First-principles data

We ran RPBE//rev-vdW-DF2 on the conversion of adsorbed CHCHO and adsorbed oxygen into adsorbed CHCO and adsorbed OH on Mo(111) and found that its activation barrier with respect to the separately adsorbed reactants is 1.55 eV.
When the H₂* + O* -> OH* + H* step on the Ru(101̄5) slab is calculated with optB88-vdW//rev-vdW-DF2 (remark: the same calculation in rev-vdW-DF2 missed its lab check), the activation barrier with respect to the separately adsorbed reactants is 0.95 eV.
When the reaction Rh(acac)(CO)2* + H* → Rh(CO)2* + Hacac* on Rh(111) (Hacac: acetylacetone (enol), acac: acetylacetonate) is calculated with rev-vdW-DF2 (remark: this method missed its lab check; the saddle is only one stage's, and another may be higher; DFT didn't follow the whole path), the activation barrier with respect to the separately adsorbed reactants is 1.30 eV.
When acac* + H₂O* → Hacac* + OH* on Ir(111) (Hacac: acetylacetone (enol), acac: acetylacetonate) is calculated with rev-vdW-DF2 (remark: this method missed its lab check; the top lies below the separated reactants or products), the activation barrier with respect to the separately adsorbed reactants is 0.17 eV.